Calculated properties

Calculations on a C atom (in C2H6N; bonded to 3 H and N; one of 2 alike) of the adsorbed product of the step Ti(NMe2)4 → Ti(NMe2)3* + NMe2* on adsorbate-free Cu(100) (adsorption density 0.99 nm⁻²) with r2SCAN on r2SCAN+rVV10 geometries (remark: the product may have lower forms) yield a ground-state Bader charge of C of 0.39 e, a final-state partial charge on C from Bader analysis, including the charge of the core hole of -0.76 e and a gain in QTAIM electron population of the adsorbate due to the core hole (exaggerates the charge transfer) of 0.56. With r2SCAN on r2SCAN+rVV10 geometries, we obtain for a C atom (in C7H12HfNO; bonded to H, 2 C and Hf; one of 5 alike) of the adsorbed product of the step O-Hf(C5H5)(NMe2)2* + H2O → O-Hf(C5H5)(NMe2)(OH)* + HNMe2 (earlier: HfCp(NMe2)3 binds at O-H and loses NMe2 as HNMe2) on hydroxylated hexagonal La2O3(0001) (10.0 OH/nm²) (adsorption density 0.83 nm⁻²) (remark: one of several forms of this termination; the surface is metastable, as it has a lower form; the product may have lower forms; a little less sure, as it converged slowly) a final-state partial charge on C from Bader analysis, including the charge of the core hole of -1.27 e and a gain in QTAIM electron population of the adsorbate due to the core hole (exaggerates the charge transfer) of 0.17. With r2SCAN on r2SCAN+rVV10 geometries, we obtain for a C atom (bonded to 3 H and N; C-N 1.45 Å; one of 3 alike) of intact adsorbed Hf(NEtMe)4 on α-cristobalite SiO2(101) with 4.9 F per nm² (coverage 0.61 per nm²) a ground-state Bader charge of C of 0.37 e, a final-state partial charge on C from Bader analysis, including the charge of the core hole of -0.75 e, a gain in QTAIM electron population of the adsorbate due to the core hole (exaggerates the charge transfer) of 0.06 and a range of initial-state C 1s core-level shifts among like atoms (max − min) of 0.40 eV. With r2SCAN on r2SCAN+rVV10 geometries, we obtain for a C atom (in C7H5CoO2; bonded to O and Co) of reacted CoCp(CO)2 (turned into C7H7CoNO2 (with NH2 from the slab, on Hf)) on aminated m-HfO2(001) (3.8 μ-NH2 nm⁻², 3.8 μ-OH nm⁻²) (adsorption density 0.95 nm⁻²) (remark: the surface is metastable, as it has a lower form; other products may be lower; less sure, as electrons probably drifted into a level that the hole pulls down) a final-state partial charge on C from Bader analysis, including the charge of the core hole of 0.24 e and a gain in QTAIM electron population of the adsorbate due to the core hole (exaggerates the charge transfer) of 0.21.